Calculated properties

Lu2BaO4 (Pnma) was studied in G0W0 with spin-orbit coupling, where its computed energy band gap equals 5.3 eV.
Within rev-vdW-DF2, La4Pb2ICl2 (P-3m1) is found to have a computed energy band gap of 0.0 eV.